DFT-r2SCAN predicts that an O atom (bonded to 2 In and 1 Zn; to 2 In and 2 Zn without the defect; 2.39 Å from the defect) at an O vacancy holding one H (charge -1; as H on metal; the missing O was bonded to 2 In and 1 Zn; nearest metals In at 1.6 Å, In at 1.8 Å, Zn at 2.2 Å, Zn at 2.6 Å and In at 3.4 Å) in amorphous InGaZnO$_4$ with a low mass density of 5.24 g cm⁻³ (remark: such values missed their lab check; a learned potential made the glass; metals trap two of the electrons, and in HSE06 such forms are almost never as stable as charge +1) has a NQCC C_Q for ¹⁷O of 3.57 MHz and an electric-field-gradient (EFG) asymmetry η of 0.43.